DFT results

## bare Mo(110) versus α-cristobalite SiO2(101) with 4.9 single silanols per nm², initial uptake of MoOCl4 with no inhibitor, precursor at 10 Pa
transition-state theory on optB88-vdW//r2SCAN+rVV10 (no better than guessing on published processes) results
remark: r2SCAN+rVV10 missed its lab check on sticking probabilities; first steps on ideal surfaces, not a film's selectivity; this approach missed its lab check on selectivity; uptake on Mo(110) may be too high; uptake on hydroxylated cristobalite may be too low
log10 of the uptake rate on Mo(110) over that on hydroxylated cristobalite (550 °C): 2.9